{"formula": "MgCd3Te4", "sg": "I-42m", "case": "(102) surface, ending in MgCd3Te4 over MgCd3Te4, from the bulk band edges", "xc": "DFT-HSE06", "CBM depth below vacuum [eV]": 3.92}
{"formula": "alpha-CaAlF5", "sg": "C2/c", "case": "(110) surface, ending in F over F and F, from the bulk band edges", "xc": "DFT-HSE06", "CBM depth below vacuum [eV]": 4.31}